r²SCAN+rVV10 shifted to the HSE06 gap predicts that monoclinic KLaS4Si (space group P21/m) has a refractive index at 589 nm nearly normal to the ab plane of 2.22, a refractive index along the b axis at 589 nm of 2.26 and an index of refraction at 589 nm along a principal axis tilted 7° from a of 2.30.
r²SCAN gives tetragonal CuHfSc2 (space group P4/mmm) a spectral width of the hyperbolic regime of 0.00 eV and an average interband ε₂ between 800 and 2500 nm of 36.
HSE predicts that trigonal CaF6LiRh (space group P-31c) has a calculated lowest direct bandgap of 4.74 eV, a calculated E_g (with SOC) of 4.63 eV and a calculated direct gap E_g,dir with spin-orbit coupling included of 4.65 eV.
r²SCAN shifted to the HSE06 gap predicts that monoclinic BiNa2PmS4 (space group P2/m) has a long-wavelength index of refraction of 2.54, an electronic dielectric constant of 6.46, a refractive index at a wavelength of 589 nm of 2.75, a Δn(λ → ∞) of 0.188, an optical birefringence at 589 nm of 0.257 and a reciprocal dispersive power of 9.4.